Computed values

Task: estimate the r2SCAN result for ZrRhAu2 in I-4m2.
Answer: reflectance at a wavelength of 450 nm 53 %, reflectance at a wavelength of 550 nm 57 %, reflectance at a wavelength of 633 nm 52 % and reflectance at a wavelength of 650 nm 52 %

Task: estimate the r2SCAN result for BaPt2Zn3 in P6/mmm.
Answer: reflectance at a wavelength of 450 nm 42 %, reflectance at a wavelength of 550 nm 55 %, reflectance at a wavelength of 633 nm 65 % and reflectance at a wavelength of 650 nm 66 %

Task: estimate the r2SCAN result for LaScAu4Al2 in R-3m.
Answer: reflectance at a wavelength of 450 nm 48 %, reflectance at a wavelength of 550 nm 55 %, reflectance at a wavelength of 633 nm 66 % and reflectance at a wavelength of 650 nm 67 %

Q: What does r2SCAN give for Ni6Zn2Al in P-62m?
A: The reflectance at a wavelength of 450 nm is 53 %, the reflectance at a wavelength of 550 nm is 60 %, the reflectance at a wavelength of 633 nm is 61 % and the reflectance at a wavelength of 650 nm is 62 %.

Q: What does r2SCAN give for MgCo2NiC in P4/mmm?
A: The reflectance at a wavelength of 450 nm is 45 %, the reflectance at a wavelength of 550 nm is 53 %, the reflectance at a wavelength of 633 nm is 57 % and the reflectance at a wavelength of 650 nm is 58 %.

Task: estimate the r2SCAN result for Sc2RhPdAl4 in Amm2.
Answer: reflectance at a wavelength of 450 nm 47 %, reflectance at a wavelength of 550 nm 52 %, reflectance at a wavelength of 633 nm 55 % and reflectance at a wavelength of 650 nm 56 %

Q: What does r2SCAN+rVV10 give for La3Sc2Se7 in C2/m?
A: The reflectance at a wavelength of 450 nm is 31 %, the reflectance at a wavelength of 550 nm is 25 %, the reflectance at a wavelength of 633 nm is 22 % and the reflectance at a wavelength of 650 nm is 22 %.

Task: estimate the r2SCAN result for BaIrAl4 in Pmma.
Answer: reflectance at a wavelength of 450 nm 47 %, reflectance at a wavelength of 550 nm 49 %, reflectance at a wavelength of 633 nm 48 % and reflectance at a wavelength of 650 nm 48 %

Task: estimate the r2SCAN result for Y6BiP2S3 in C2/m.
Answer: reflectance at a wavelength of 450 nm 28 %, reflectance at a wavelength of 550 nm 22 %, reflectance at a wavelength of 633 nm 18 % and reflectance at a wavelength of 650 nm 17 %

Task: estimate the r2SCAN result for LaPt4Ga2Al in R-3m.
Answer: reflectance at a wavelength of 450 nm 48 %, reflectance at a wavelength of 550 nm 62 %, reflectance at a wavelength of 633 nm 66 % and reflectance at a wavelength of 650 nm 66 %

Task: estimate the r2SCAN result for Sc2MgTiN in P4/mmm.
Answer: reflectance at a wavelength of 450 nm 44 %, reflectance at a wavelength of 550 nm 50 %, reflectance at a wavelength of 633 nm 47 % and reflectance at a wavelength of 650 nm 47 %

Q: What does r2SCAN give for Sr3Mg4In4 in Immm?
A: The reflectance at a wavelength of 450 nm is 65 %, the reflectance at a wavelength of 550 nm is 66 %, the reflectance at a wavelength of 633 nm is 59 % and the reflectance at a wavelength of 650 nm is 58 %.

Q: What does r2SCAN give for CuPtSe4 in P2/m?
A: The reflectance at a wavelength of 450 nm is 49 %, the reflectance at a wavelength of 550 nm is 52 %, the reflectance at a wavelength of 633 nm is 52 % and the reflectance at a wavelength of 650 nm is 52 %.

Q: What does r2SCAN+rVV10 give for Y5AuTe4 in I4/m?
A: The reflectance at a wavelength of 450 nm is 26 %, the reflectance at a wavelength of 550 nm is 30 %, the reflectance at a wavelength of 633 nm is 36 % and the reflectance at a wavelength of 650 nm is 37 %.

Task: estimate the r2SCAN+rVV10 result for Y5Sb4P in I4/mmm.
Answer: reflectance at a wavelength of 450 nm 37 %, reflectance at a wavelength of 550 nm 38 %, reflectance at a wavelength of 633 nm 38 % and reflectance at a wavelength of 650 nm 38 %

Q: What does r2SCAN give for V6C2N in P-31m?
A: The reflectance at a wavelength of 450 nm is 53 %, the reflectance at a wavelength of 550 nm is 58 %, the reflectance at a wavelength of 633 nm is 58 % and the reflectance at a wavelength of 650 nm is 58 %.

Task: estimate the r2SCAN result for Ba2PdZn4Si3 in P-4m2.
Answer: reflectance at a wavelength of 450 nm 55 %, reflectance at a wavelength of 550 nm 54 %, reflectance at a wavelength of 633 nm 50 % and reflectance at a wavelength of 650 nm 50 %

Q: What does r2SCAN give for Au8Zn2Sn in C2/m?
A: The reflectance at a wavelength of 450 nm is 58 %, the reflectance at a wavelength of 550 nm is 70 %, the reflectance at a wavelength of 633 nm is 75 % and the reflectance at a wavelength of 650 nm is 75 %.

Q: What does r2SCAN give for CaRh3GaSi in P-6m2?
A: The reflectance at a wavelength of 450 nm is 52 %, the reflectance at a wavelength of 550 nm is 66 %, the reflectance at a wavelength of 633 nm is 63 % and the reflectance at a wavelength of 650 nm is 63 %.

Task: estimate the r2SCAN result for AgGaAl5 in P4/mmm.
Answer: reflectance at a wavelength of 450 nm 83 %, reflectance at a wavelength of 550 nm 82 %, reflectance at a wavelength of 633 nm 80 % and reflectance at a wavelength of 650 nm 80 %

Q: What does r2SCAN give for ScMgZnSn in Pmmm?
A: The reflectance at a wavelength of 450 nm is 58 %, the reflectance at a wavelength of 550 nm is 59 %, the reflectance at a wavelength of 633 nm is 57 % and the reflectance at a wavelength of 650 nm is 56 %.

Task: estimate the r2SCAN result for TaIrAl2 in P4/mmm.
Answer: reflectance at a wavelength of 450 nm 54 %, reflectance at a wavelength of 550 nm 54 %, reflectance at a wavelength of 633 nm 56 % and reflectance at a wavelength of 650 nm 55 %

Q: What does r2SCAN+rVV10 give for Y2C in P-3m1?
A: The reflectance at a wavelength of 450 nm is 30 %, the reflectance at a wavelength of 550 nm is 33 %, the reflectance at a wavelength of 633 nm is 30 % and the reflectance at a wavelength of 650 nm is 31 %.

Task: estimate the r2SCAN result for Pd8Zn2P in P4/mmm.
Answer: reflectance at a wavelength of 450 nm 57 %, reflectance at a wavelength of 550 nm 61 %, reflectance at a wavelength of 633 nm 63 % and reflectance at a wavelength of 650 nm 63 %